Simulation summary

Crystal	Symmetry	Case	Functional	Result
Zr37N38	R-3, no. 148	(10-11) surface	r2SCAN	work function Φ 3.1 eV
Rb2AsI5	I4mm	Te on I's site	r2SCAN+rVV10	width of the acceptor-related luminescence band at room temperature 0.38 eV
Ni2As2O7	P-3, no. 147	(0001) surface	HSE06, as a correction to r2SCAN+rVV10	ionisation energy calculated with HSE06 10.45 eV; HSE06 electron affinity of the most stable surface 7.80 eV
Mo2Li2O7	C2/c, no. 15	-	r2SCAN+U+rVV10	calculated minimum direct energy gap 4.07 eV